Computed values

DFT (r2SCAN) gives the (11-20) surface of LiCl [P63mc] (13.7 Å film) a conduction band minimum below the vacuum level of 1.37 eV.
DFT (PBEsol) predicts that a (100)-oriented surface of AgCu₂Sn intermetallic [Pmmn, no. 59] (thickness t = 4.4 Å) has an E_vac − EF of 4.60 eV.
DFT (LDA) gives lithium zirconium molybdenum oxide (Li₂ZrMoO₆) [R3̄, no. 148] (remark: without LO-TO splitting) a highest Γ-point phonon frequency of 870 1/cm.
PET-OMat-S+D3(BJ) (machine-learned potential) gives Ga₈TeSSe₆ [Cm, no. 8] a mean atomic volume of 24.8 Å³ per atom.
SevenNet-0 (machine-learned potential) gives F substituting for O (site 3 of 5) in Nb3HfO8 [Immm] (1 in 16) a ΔE_sub of 0.26 eV.
DFT (PBE) gives cobalt nickel silicide (Co₂NiSi₆) [Immm, no. 71] a DOS within ~0.4 eV of EF of 0.247 states/eV per atom.
DFT (PBE) gives Ga₂AlAsSb₂ [Cm, no. 8] a unit-cell parameter a of 15.93 Å, a cell length b of 4.283 Å, a cell length c of 10.21 Å, a mass density of 4.810 g/cm3, a mean nearest-neighbour distance of 2.578 Å and an angle β between the conventional lattice vectors a and c of 105.9 deg.
HSE06@PBE gives As2O3 [Fdd2] a calculated bandgap energy of 4.58 eV. Experimentally, As2O3 (phase not stated) has a band gap of 4.0 eV (approximate value).
revTPSS predicts that the ordered Hg₀.₈Zn₀.₂Se (112̄0) surface [R3m, no. 160] (thickness t = 6.5 Å) has a conduction band minimum below the vacuum level of 4.52 eV.
HSE06@PBE predicts that As substituting for P (AsP) (next to 4 In) in aluminum indium gallium phosphide (AlIn₂Ga₂P₅) [I4̄m2, no. 119] (sublattice concentration 1/25) has a calculated widest band gap in the vicinity of the Fermi level of 1.781 eV and a calculated energy of the lowest unoccupied state relative to the highest occupied state of 1.781 eV.
PBE+D3(BJ) gives Cl substituting for S (site 4 of 5) in Ti2Sn2S5Te3 [Pm] (20% Cl) a unit-cell parameter a of 6.618 Å, a cell length b of 3.652 Å, a cell length c of 12.24 Å, a mean dopant-site bond length (CN = 3) of 2.767 Å and a lattice volume change on a per-atom basis of 3.812 %.
r²SCAN+D3(BJ) predicts that CaCdCl4 [C2/m] (remark: doubtful) has a reciprocal of the direction-averaged inverse hole effective mass of 1.554 m0.
DFT (PBEsol) predicts that a (101̄0)-oriented surface of tungsten nitride (WN) [P6₃mc, no. 186] (thickness t = 10.0 Å) has a mean nearest-neighbour distance of 1.986 Å, a separation of the film's two opposite outermost atomic planes of 8.693 Å and a shortest interatomic distance of 1.954 Å.
DFT (r2SCAN) predicts that TiWCP [R3m, no. 160] has a DOS within ~0.2 eV of EF of 0.505 states/eV per atom and an average Fermi velocity of 4.061 10⁵ m/s.
DFT (PBE) predicts that Al₄As₂PSb [Pm, no. 6] has an average distance between As and its 4 nearest neighbours of 2.492 Å and an average distance between P and its 4 nearest neighbours of 2.426 Å.
DFT (PBEsol) predicts that neutral antisite Ni on the Co sublattice (NiCo) in CoNiAl₂ intermetallic [P2₁, no. 4] (supercell of 32 atoms) has a DOS within ~0.4 eV of EF of 0.667 states/eV per atom.
DFT (LDA) predicts that KTiPBr [R3m, no. 160] has a calculated bandgap energy of 0.00 eV.
DFT (PBEsol) predicts that magnesium indium aluminum oxide (Mg₂InAl₃O₈) [R3̄m, no. 166] has a unit-cell parameter a of 5.813 Å and a cell length c of 14.84 Å.
HSE06@PBE gives a neutral S-site vacancy (VS) in MgZn₃S₂Se₂ [Amm2, no. 38] (supercell of 32 atoms) a calculated widest band gap in the vicinity of the Fermi level of 2.562 eV and a calculated energy of the lowest unoccupied state relative to the highest occupied state of 2.562 eV.
MACE-MPA-0 (machine-learned potential) predicts that GeSi₂C₂Sn [I4̄m2, no. 119] (remark: doubtful: it relaxed to a cell whose proportions differ from the given one's by over 8%) has a formation energy per atom of 0.36 eV atom⁻¹.
DFT (r2SCAN) gives the (100) surface of Ga2NAs [Pmn21] (5.4 Å film) a conduction band minimum below the vacuum level of 4.16 eV.
DFT (r2SCAN) gives a (001)-oriented surface of Pt₃Ag₂ intermetallic [C2/m, no. 12] (thickness t = 4.5 Å) a mean nearest-neighbour distance of 2.709 Å, a separation of the film's two opposite outermost atomic planes of 3.752 Å and a shortest interatomic distance of 2.671 Å.
DFT (LDA) gives the ordered Mg₀.₅Hg₀.₅S (110) surface [P4/mmm, no. 123] (thickness t = 10.9 Å) (remark: doubtful) a DOS within ~0.2 eV of EF of 0.185 states/eV per atom.
DFT (PBEsol) predicts that CsRb3Ba4I12 [Pm] has a mean atomic volume of 46.0 Å³ per atom.